Simulation summary

compound, symmetry, system, functional, calculated smallest direct gap [eV]
CsRbHCl, "R3m, No. 160", biaxially strained by -0.8% in the (0001) plane, evGW0@r²SCAN, 6.436
Ba₂NH, "R3m, No. 160", -, r2SCAN meta-GGA, 1.726
C₂N₂, "Pbca, No. 61", -, r²SCAN+D3(BJ), 4.952
Rb2TeO2F4, I4/m, -, CAM-B3LYP, 8.516